Q: What does r2SCAN+rVV10 give for Nb_1 on Ni(111) (remark: this method missed its lab check on metal adatoms)?
A: The adatom binding energy relative to the free atom (negative = bound) is -5.312 eV.